DFT results

| formula | case | functional | remark | result |
|---|---|---|---|---|
| InGaZnO4 (amorphous, quench rate = 270 K/ps) | O atom (bonded to 1 In, 2 Ga and 1 Zn at 1.88 to 2.28 Å), defect-free, melt-quenched sample 4 | r2SCAN | such values missed their lab check; a learned potential made the glass | oxygen-17 quadrupolar coupling C_Q 4.88 MHz; electric field gradient asymmetry parameter 0.28 |
| amorphous indium-zinc oxide (1:1 In:Zn) | O atom (bonded to 1 In and 3 Zn at 1.96 to 2.17 Å), defect-free, melt-quenched sample 2 | HSE06 on r2SCAN geometries | such values missed their lab check; a learned potential made the glass; the sign means little, as η is near 1 | oxygen-17 quadrupolar coupling C_Q 2.17 MHz |
| amorphous In-Ga-Zn oxide (In:Ga:Zn = 4:2:3) | O atom (bonded to 2 In and 2 Zn; 3.84 Å from the defect) at interstitial H (charge -1; as a hydroxyl; nearest metals Zn at 2.3 Å, Ga at 2.5 Å, Zn at 2.6 Å, In at 2.8 Å and Zn at 2.9 Å) | LAK on r2SCAN geometries | such values missed their lab check; a learned potential made the glass; it may ionize in a larger cell; metals trap two of the electrons, and in HSE06 such forms are almost never as stable as charge +1; includes a lasting rearrangement of the glass | oxygen-17 quadrupolar coupling C_Q 2.17 MHz |
| amorphous indium-gallium oxide (3:1 In:Ga) | O atom (bonded to 3 In; 3.61 Å from the defect) at an O vacancy (charge +2; the missing O was bonded to 2 In and 1 Ga; nearest metals In at 2.1 Å, Ga at 2.4 Å, In at 2.8 Å, In at 3.1 Å and In at 3.5 Å) | HSE06 on r2SCAN geometries | such values missed their lab check; a learned potential made the glass; includes a lasting rearrangement of the glass | oxygen-17 quadrupolar coupling C_Q 6.30 MHz |